Calculated properties

Q: What does HSE06 on r²SCAN+rVV10 geometries give for P21/c HfO<sub>2</sub> with 12.5% of the cations replaced by Ti (fully relaxed Hf<sub>28</sub>Ti<sub>4</sub>O<sub>64</sub> supercell, one special quasi-random structure) (remark: not checked against measurements)?
A: The theoretical band-gap energy (counting any defect levels) is 4.6 eV.

Q: What does HSE06//r²SCAN+rVV10 give for the removal of one surface atom as H2O(g) on initially adsorbate-free β-Ga<sub>2</sub>O<sub>3</sub>(010) surface in a rearranged configuration, at an adsorbed HBr loading of 5.1/nm² (1.37 nm² slab cell) (remark: not checked against measurements; a rebuilt layer, which a real surface needn't reach; an upper bound)?
A: The lowest-energy removal cost among the sites examined, any ligands taken off the surface is 1.99 eV.